First-principles data

ScZr7 (space group Immm) by N12 (remark: doubtful: it includes the strain energy of another functional's geometry) → formation energy per atom 0.02 eV atom⁻¹
Pt<sub>4</sub>Cu<sub>5</sub>Al (space group No. 2) by BEEF-vdW (remark: doubtful: it includes the strain energy of another functional's geometry) → formation energy per atom -0.32 eV atom⁻¹
Y<sub>2</sub>Au (space group No. 62) by LDA (remark: doubtful: it includes the strain energy of another functional's geometry) → formation energy per atom -0.64 eV atom⁻¹
KRuO<sub>3</sub> (space group No. 14) by r2SCAN+D3(BJ)-ATM (remark: doubtful: it includes the strain energy of another functional's geometry) → formation energy per atom -1.35 eV atom⁻¹
ZrCoBC (space group No. 129) by optB86b-vdW (remark: doubtful: it includes the strain energy of another functional's geometry) → formation energy per atom -0.70 eV atom⁻¹
Mg12Zn2InGa3 (space group P-6) by PBEsol → formation energy per atom -0.11 eV atom⁻¹
HfTi<sub>2</sub>C<sub>2</sub>N (space group No. 107) by optB88-vdW (remark: doubtful: it includes the strain energy of another functional's geometry) → formation energy per atom -1.37 eV atom⁻¹
BaCaAg2As2 (space group P-3m1) by PET-OMAD-S (machine-learned potential) → formation energy per atom -0.77 eV atom⁻¹